Calculated properties

| Compound | Space group | Method | Mean atomic volume [A^3/atom] |
|---|---|---|---|
| cubic InLaF<sub>6</sub> | Fm-3m, no. 225 | r²SCAN | 21 |